Computed values

Calculations on Ta<sub>2</sub>Ga in I4/mmm (lattice parameters set to Ta<sub>2</sub>Cd values) with LAK yield a density of states N(E) averaged over approximately E<sub>F</sub> ± 0.2 eV of 0.854 states/eV per atom and a Fermi velocity averaged over the Fermi surface of 3.751 10⁵ m/s.